DFT results

compound; system; theory; remark; result
non-crystalline InGaZnO₄; "Ga atom (bonded to 4 O; 2.60 Å from the defect) at interstitial H (charge -1; as a hydroxyl; nearest metals Zn at 2.2 Å, Ga at 2.4 Å, Ga at 2.6 Å, In at 2.7 Å and Ga at 3.1 Å)"; r2SCAN; "such values missed their lab check; a learned potential made the glass; the structure isn't a minimum in HSE06; metals trap two of the electrons, and in HSE06 such forms are almost never as stable as charge +1; includes a lasting rearrangement of the glass"; "quadrupole coupling C_Q of ⁷¹Ga -10.8 MHz; field-gradient asymmetry η 0.48"
freestanding HfO₂ membrane with (101) faces and 8 cation layers, derived from the polar oIII polymorph (Pca2_1); polar c axis, coverage of 3 H₂O per 36 Å² on each face; LDA on r2SCAN+rVV10 geometries; "not checked against measurements; includes the effect of the field from its faces' net charge; it may have no barrier to the lower form; only metastable"; "excess energy per surface area (mean of both faces, relative to the crystal and free H2O at 0 K) -0.195 J/m²; energy relative to the bulk monoclinic (P21/c) phase and free H2O at 0 K -6.9 meV per cation"
Si; substitutional chlorine impurity, total spin moment of 0 μB in the +1 charge state and 1 μB in the 0 charge state; HSE06; "the spin is unsure; may be a broken-symmetry spin state"; "mass-weighted displacement ΔQ between the charge states (+1/0) 2.90 amu^½ Å; largest displacement of an atom between the charge states (+1/0) 0.40 Å"
cyclopentadienyl adsorbates on ruthenium (101̄5); cell cross-section 1.69 nm^2; RPBE//rev-vdW-DF2; "not checked against measurements; a forced packing, past saturation"; mean formation energy per adsorbate (4.7 per nm², against CH4(g) and H2(g)) 6.89 eV
methyl-functionalized amorphous SiO₂ (model of SiOCH) with 2.8 Si-CH₃/nm² and 1.4 OH/nm²; "reaction O-H* + Ru(tmm)(CO)3 → O-Ru(CO)3(tmm·H)* (Ru(tmm)(CO)3 = tricarbonyl(trimethylenemethane)ruthenium) at a full inhibitor layer of butyltrihydroxysilane (bound by Si(nBu)(OH)3 → SiC4H11O3* + H*; 2.8 per nm²), simulation cell cross-section 1.45 nm²"; ωB97M-V//r2SCAN+rVV10; "not checked against measurements; one patch of a glass that a learned potential made; the slab may have a lower form"; reaction energy (from the separated reactants to the adsorbed products) 0.45 eV